1. Au1 Ga4 Pd3 (R3, #146), (3-1-21) surface, slab: large: RPBE E_ads of CO (RPBE) -0.66 eV
2. L11 PtCu, (01-12) surface: RPBE E_ads of CO (RPBE) -1.52 eV
3. Cu1 Pb3 Zr5 (P63/mcm, #193), (10-10) surface: RPBE E_ads of CO (RPBE) -2.097 eV
4. Pt4 Rb3 Tl4 (I-43m, #217), (110) surface: RPBE (remark: relaxed again to a volume 11% larger than its try's) E_ads of CO (RPBE) -1.74 eV, E_ads of COOH (RPBE) -1.80 eV, DFT-RPBE adsorption energy of CO relative to that of COOH 0.06 eV
5. Ga6 Li1 Ni6 (P6/mmm, #191), (0001) surface: RPBE E_ads of CO (RPBE) -1.22 eV
6. Mg1 Ni2 Si2 (I4/mmm, #139), (103) surface: RPBE E_ads of CO (RPBE) -1.00 eV
7. Zr4NiIr (I422), (110) surface: RPBE E_ads of CO (RPBE) -2.88 eV
8. P1 Ta1 (I41md, #109), (001) surface: RPBE E_ads of CO (RPBE) -2.30 eV
9. Mo3 Te4 (R-3, #148), (10-11) surface: RPBE (remark: relaxed again to a volume 8% larger than its try's) E_ads of CO (RPBE) -1.33 eV, E_ads of COOH (RPBE) -0.01 eV, DFT-RPBE adsorption energy of CO relative to that of COOH -1.32 eV
10. O1 Ti4 (R-3, #148), (0001) surface, slab: large: RPBE E_ads of CO (RPBE) -2.987 eV
11. Ag1 Rb3 Si4 (Pmmn, #59), (010) surface: RPBE (remark: relaxed again to a volume 9% larger than its try's) E_ads of CO (RPBE) -0.26 eV
12. La3 P4 Pd4 (Immm, #71): RPBE (remark: −0.92 eV on another face) E_ads of CO (RPBE) -1.12 eV